formula; space group; system; functional; density of states within about 0.2 eV of the Fermi level [states/eV per atom]; spin polarisation near the Fermi level [%]; largest spin moment on one atom [μB]
FeCo5Ga2; I4/mmm; -1% uniaxial strain along [100]; r2SCAN meta-GGA; 0.519; -39.00; 3.007